Crystal & Symmetry & System & Method & Result \\
\hline
AlSi2C2N & P63mc & (21-30) surface & DFT-r2SCAN & surface energy per unit area 2.8 J m⁻² \\
Ge1 Te2 & I4₁/acd & - & DFT-r2SCAN & density ρ 4.92 g/cm3; energy above the convex hull of competing phases 17 meV atom⁻¹; cohesive energy 2.83 eV per atom \\
As3 Ga3 Si2 & R3m & - & DFT-r2SCAN & V/N 22 Å^3/atom \\
Nb1 Te2 Ti5 & P4̄m2 & - & r2SCAN+rVV10 & formation energy from the elements -0.4 eV per atom \\
Be1 Ge1 In2 N4 & I4̄ & - & r2SCAN+rVV10 & magnetic moment 0.0 μB per atom \\
rock-salt SrTe & Fm3̄m & - & strained cells' levels (r2SCAN, without spin-orbit coupling) & conduction-band deformation potential 3.7 eV \\
PbB2O3F2 & P31m & - & rev-vdW-DF2 & density ρ 6.20 g/cm3; energy above the convex hull of competing phases -16 meV atom⁻¹ \\
Ge2 Hg1 In2 Mg2 P8 Sn1 & P4̄ & - & DFT-r2SCAN & density ρ 4.32 g/cm3; energy above the convex hull of competing phases 31 meV atom⁻¹; cohesive energy 3.22 eV per atom \\